Calculations on S on C's site next to interstitial C in 4H-SiC (P63mc) (4H polytype, charge +1, spin 1/2, on the hexagonal site of C, about C1 symmetry, nucleus: Si with 3 C at 1.80 to 1.85 Å and 1 S at 2.19 Å, 2.31 Å from the atom with the most spin) with hybrid DFT (HSE06) yield a site spin magnetisation (Voronoi-cell integration) of 0.043 electrons, a PAW-sphere s spin population of the atom of 0.006 electrons, a p-projected spin magnetization within the atom's PAW sphere of 0.008 electrons and a d-orbital spin population in the atom's PAW sphere of 0.012 electrons.
Calculations on the tungsten–carbon complex (WHf–CO) in monoclinic HfO₂ (charge -2, spin 1, on the O site with 4 Hf at a mean 2.20 Å, about C1 symmetry, nucleus: Hf with 7 O at 2.03 to 2.27 Å, 3.92 Å from the atom with the most spin) with PBEsol on HSE06 geometries yield a site spin magnetisation (Voronoi-cell integration) of 0.013 electrons.